Simulation summary

Formula	Symmetry	System	Method	Remark	Result
Ga4 Zr3	#71	+1% equibiaxial strain in (001)	MACE-MPA-0 (machine-learned potential)	-	energy relative to the unstrained cell 2.642 meV/atom; mean in-plane stress, positive in tension 2.201 GPa
C<sub>2</sub>N<sub>2</sub> (dicyanogen)	#61	+2% equibiaxial strain in (001)	HSE06+D3	-	volume 17.9 Å³ per atom
Br1 C6 I2 N3 O6	#5	-	DFT-LDA	doubtful	electron effective mass 4.64 electron masses
MgSnCSe	Aem2	-	r2SCAN meta-GGA	-	volume 20.9 Å³ per atom
As3 Ca2 Pd4 Sb1	#115	using the Ba<sub>2</sub>Pd<sub>4</sub>As<sub>3</sub>Sb cell parameters	HSE12s	-	computed band gap 0.00 eV
Hg1 K1 Se1	#12	using the KHgS cell parameters	DFT (PBEsol)	-	mean distance to the nearest neighbour 2.852 Å; mean distance from the Se site to its 7 nearest neighbours 3.000 Å
C4 Cr2 Nb1 Ta1	#74	Imma-type order, 62% pairs of dissimilar atoms	DFT (PBEsol)	not the ground state	energy relative to the P2/m order 42.44 meV/atom; Poisson's ratio (Hill average) 0.230; longitudinal speed of sound in a polycrystal 7.536 km/s; transverse speed of sound in a polycrystal 4.463 km/s; elastic Debye temperature 687.0 K
C<sub>14</sub>H<sub>24</sub>Sn<sub>2</sub>	#12	-	rVV10	doubtful: two programs disagree under rVV10	electron effective mass 2.21 electron masses
Al2 Fe1 Hf4 O1	#164	-	DFT (PBEsol)	-	volume 16.4 Å³ per atom
K<sub>2</sub>Se<sub>5</sub> (potassium pentaselenide)	#12	-	DFT (PBEsol)	-	elastic Debye temperature 183.7 K
SnPtO4	Cmmm	-	DFT-LDA	-	computed band gap 0.00 eV
Ga5 Ir1 La1	#123	using the LaCoGa<sub>5</sub> cell parameters	DFT (PBEsol)	-	density of states within about 0.2 eV of the Fermi level 0.291 states/eV per atom
Ga2 S2 Te1	#109	-	DD-PBE0	-	computed band gap 3.13 eV
Co1 Si1 Ta1	#62	-	GAM	-	density of states within about 0.4 eV of the Fermi level 0.480 states/eV per atom
C10H9NO2	P21	at 1 GPa	r2SCAN+D3(BJ)	-	lowest optical phonon at the zone centre (negative if imaginary) 46.56 cm⁻¹
Au2ZnGa3	P-4m2	-	DFT (PBEsol)	-	volume 18.5 Å³ per atom